r²SCAN run on Mn2Ga5 (P4/mbm) finished: imaginary part of the interband dielectric function at 3 eV = 15, imaginary part of the interband dielectric function at 5 eV = 13